r2SCAN+rVV10 predicts that Ga2SeS [No. 160] has a G of 21 GPa and a Young's modulus of 52 GPa.
HSE06 gives BaSrLa4Re8O24 [Pm] a cell volume per atom of 13 Å³/atom.